Simulation summary

Cs4Mn3InCl12 in Im-3m | r²SCAN+U+rVV10 | heat of formation -1.89 eV/atom
RbNa3Ca4Cl12 in Im-3 | r²SCAN+rVV10 | heat of formation -2.55 eV/atom
Cs3CoO4 in Pnma | r²SCAN+U | electric field gradient Vzz at Co 0.79 ×10²¹ V/m² | quadrupole asymmetry parameter for cobalt 0.26 | unsigned quadrupole coupling constant (QCC) of Co 8.07 MHz | highest Co NQR frequency 1.72 MHz
Y6Rh5Zn in Immm | r²SCAN | ε″ (interband, 0.5 eV) 81 | ε″ (interband, 0.75 eV) 47 | ε″ (interband, 1 eV) 29 | ε″ (interband, 1.25 eV) 21 | ε″ (interband, 1.5 eV) 14 | ε″ (interband, 2 eV) 8.3
BaFeIrP2 in I-4m2 | r²SCAN | heat of formation -0.88 eV/atom
Y2Pt2Ge in C2/c | r²SCAN | mean imaginary part of the interband dielectric function from 800 to 2500 nm 37
C14H20Cl2N4O4 in P-1 | r²SCAN+rVV10 | 2p-projected electron count per N site in the occupied bands 3.0 | DOS-weighted average of E − E_VBM over occupied N 2p states -4.31 eV | 3p-projected electron count per Cl site in the occupied bands 5.1 | DOS-weighted average of E − E_VBM over occupied Cl 3p states -3.31 eV
AgZn2GaSe4 in Pm | r²SCAN | C11 106 GPa | C12 34.9 GPa | C13 40.6 GPa | C22 88.0 GPa | C23 42.6 GPa | C33 85.4 GPa
Ti3FeAs2 in P-4m2 | r²SCAN | electric field gradient Vzz at Fe -3.34 ×10²¹ V/m² | quadrupole asymmetry parameter for iron 0.79 | electric field gradient Vzz at As -3.45 ×10²¹ V/m² | quadrupole asymmetry parameter for arsenic 0.96 | unsigned quadrupole coupling constant (QCC) of As 26.0 MHz | highest As NQR frequency 14.8 MHz
ZnP3O9 in Cc | r²SCAN | electric field gradient Vzz at Zn 1.52 ×10²¹ V/m² | quadrupole asymmetry parameter for zinc 0.94 | unsigned quadrupole coupling constant (QCC) of Zn 4.47 MHz | highest Zn NQR frequency 1.19 MHz
Ba7PtAu3 in Cm | r²SCAN | density of states at the Fermi level 0.74 per eV per atom
C2H9BKN in P2_1/c | r²SCAN+rVV10 | electron effective mass 0.82 m_e
CoSeO4·H2O in C2/c | r²SCAN+U | shear modulus 23.6 GPa | Young modulus 61.9 GPa | Poisson's ratio ν 0.31 | density 3.80 g/cm³ | modulus of hydrostatic compression 50.6 GPa | elastic anisotropy (universal index) 1.6
Ni5AuSe8 in F-43m | r²SCAN | average QTAIM charge of Ni 0.53 e | average QTAIM charge of Au 0.03 e | average QTAIM charge of Se -0.33 e
Y6MnAs2 in P-62m | r²SCAN+rVV10 | Y 4d partial density of states at the Fermi level per eV per Y atom 0.39 | Mn 3d partial density of states at the Fermi level per eV per Mn atom 0.16 | As 4s partial density of states at the Fermi level per eV per As atom 0.003 | As 4p partial density of states at the Fermi level per eV per As atom 0.041
Mg4Pt5Sn6 in R3m | r²SCAN | C_abs/V of a small sphere in water (400–700 nm) 31 μm²/μm³ | C_abs/V of a small sphere in water (700–1350 nm) 3.3 μm²/μm³